Pt8Cr2W (Immm, no. 71) by r2SCAN → V/N 15.7 Å³ per atom